Simulation summary

r2SCAN meta-GGA gives the (001) surface of TiVO4 [C2/m] (18.5 Å film) a largest spin moment on one atom of 0.773 μB.
r2SCAN+rVV10 gives SrFeO6I [P312] (remark: not the ground state) a largest spin moment on one atom of 4.054 μB.
DD-r2SCANH gives a substitutional Nb impurity at the Cu site (Nb_Cu) in hexagonal delafossite CuScO2 (sublattice concentration 1/8) (remark: doubtful: differences from other cells or methods may come from unequal k-meshes, smearings or other settings) a largest spin moment on one atom of 0.891 μB.
r2SCAN meta-GGA predicts that a neutral Ni monovacancy (V_Ni) (site 1 of 3) in Ni8CoFe2Mn [P4/mmm] (48-atom host supercell) has a largest spin moment on one atom of 3.617 μB.